one-shot HSE06 on r2SCAN+rVV10 orbitals and geometries gives a freestanding (001)-oriented ZrO2 thin film 8 cation layers thick, cut from the ferroelectric orthorhombic Pca2_1 phase (polarized along c, with OH⁻ and H⁺ bound to the positive and negative surfaces respectively, each at a coverage of 1 per 27 Å²) (remark: this method missed its lab check; sensitive to the arrangement of H; the k-mesh can miss a band edge) a bulk-referenced IP on the positive side of the polarization of 7.57 eV and an ionisation energy from the bulk band edge (polarisation's negative face) of 7.44 eV.
DFT (PBEsol) gives Al occupying Si sites at the coincidence-lattice interface of B20-structured CoSi(001) against Ti-terminated TiN(111) (one impurity atom per 1.15 nm², near-coincidence match of 6:15 surface cells, in-plane rotation 0°, misfit accommodated by straining TiN 1.5% and -2.4%) (remark: the same calculation in r2SCAN missed its lab check; an idealized interface, with no sites tried inside the TiN; the interface was relaxed in a higher electronic state; the conductor would break within itself first) a solute-induced change in the work of separation per solute atom in the Rice-Wang model, solute on the TiN side after fracture (negative = embrittling) of 2.75 eV.
r2SCAN+rVV10 predicts that EtSH adsorbed on fluorinated wurtzite ZnO(10-10), with 11.9 F per nm² (intact molecule, surface coverage 0.75 nm^-2) (remark: the surface is metastable, as it has a lower form; a bond of the surface opens) has an adsorbate net charge from Bader analysis of 0.23 e and a vacuum level shift ΔE_vac due to adsorption of -1.11 eV.
RPBE on r2SCAN geometries predicts that substitutional molybdenum on an titanium site in a-Ti42C17N41 (site-averaged) (remark: not checked against measurements; a learned potential made the glass; sites were chosen for an easy hop of the host's atom) has an energy gained on bringing a Ti vacancy from far away to a neighbouring site of 0.03 eV, a vacancy exchange barrier with a neighboring Ti vacancy of 1.81 eV and a vacancy-hop activation energy relative to Ti self-diffusion (migration barrier difference minus binding energy) of 0.46 eV.
RPBE ΔSCF on r2SCAN+rVV10 geometries gives a surface Si atom (bonded to Co, and to F and N of the adsorbate; 0.6 Å above the adsorbate-free surface's top heavy atom) beside reacted NF3 (split into N (on Co and Si) and 3 × F (on Si)) on clean Si-Co-Si trilayer-terminated CoSi2(111) (coverage 0.91 × 10¹⁴ cm⁻²) (remark: its lab check passed, but had no case like this; other products may be lower) a Si 2p3/2 BE (vs. E_F, one-point calibration to experiment) of 100.39 eV and a Si 2p3/2 core-level shift with respect to the substrate line of 0.90 eV.
CCSD(T)//ωB97X-D3(BJ) gives the gas-phase dissociative ionization e⁻ + isoprene → CH3C(CH2)CCH2⁺ + H + 2 e⁻ (parent molecule: 2-methyl-1,3-butadiene) a thermochemical threshold at 0 K of 11.67 eV.
rev-vdW-DF2 gives Al–amidinate cleavage in adsorbed [MeC(NMe)2]AlI yielding surface-bound AlI and MeC(NMe)2 fragments on Al/Ir-terminated IrAl(110) (Me-amd: N,N'-dimethylacetamidinate) (remark: this method missed its lab check; DFT didn't follow the whole path) an E_TS − E_IS, with the adsorbed reactant as initial state of 0.59 eV.
hybrid DFT (HSE06) gives polar orthorhombic (Pca21) ZrO2 with Se on 6.25% of the anion sites (stress-free, Zr32O60Se4 cell, single domain, axis 1 the long one and 3 along the polarization as counted from fluorite) (remark: not checked against measurements) an elastic stiffness constant C11 of 327 GPa, an elastic stiffness constant C22 of 354 GPa, an elastic stiffness constant C33 of 284 GPa, an elastic stiffness constant C23 of 102 GPa, an elastic stiffness constant C13 of 85 GPa and an elastic stiffness constant C12 of 123 GPa.